First-principles data

Ag<sub>2</sub>CeTl<sub>2</sub>S<sub>4</sub> (C2/m)
functional: r2SCAN
r2SCAN band gap without spin-orbit coupling: 0.75 eV

Y4CSe3 (Cmmm)
functional: r2SCAN
absorption cross section per unit volume of a small sphere in water from 400 to 700 nm: 16 μm²/μm³
absorption cross section per unit volume of a small sphere in water from 700 to 1350 nm: 16 μm²/μm³

SnPd<sub>3</sub>Ca (Cmcm)
functional: r2SCAN
DOS at E<sub>F</sub>: 0.46 per eV per atom

IrSnAgS<sub>3</sub> (Cmcm)
functional: r2SCAN
reflectance trough wavelength: 400 nm
reflectivity at the bottom of the spectral dip: 34 %